DFT results

When the reaction Ru(EtCp)2* → Ru(cyclo[C(CHCH3)CHCHCHCH])(EtCp)* + H* on Ru(0001) precovered with 5.0 H per nm² (supercell area of 1.59 nm²) is calculated with rev-vdW-DF2 (remark: this method missed its lab check on clean surfaces' barriers; the search may have missed a lower arrangement of the layer), the activation barrier from the adsorbed reactant is 0.48 eV and the energy of the transition state less that on the clean surface, both relative to the gas is 0.11 eV. When Mo(C6H6)* → Mo* + C6H6* on the Mo(110) surface is calculated with RPBE//rev-vdW-DF2, the activation barrier from the adsorbed reactant is 0.30 eV.